Calculated properties

non-crystalline InGaZnO₄ formed by cooling at 3 kelvin per picosecond, In atom (bonded to 6 O; 3.52 Å from the defect) at an O vacancy holding two H (charge +2; as one H on metal and a hydroxyl; the missing O was bonded to 2 In and 1 Ga; nearest metals Ga at 1.9 Å, In at 2.0 Å, In at 2.3 Å, Ga at 3.3 Å and Zn at 3.6 Å); r2SCAN (remark: such values missed their lab check, which had only other elements; a learned potential made the glass; the sign means little, as η is near 1); ¹¹⁵In quadrupole coupling C_Q (eQV_zz/h): -138 MHz; ηQ: 0.94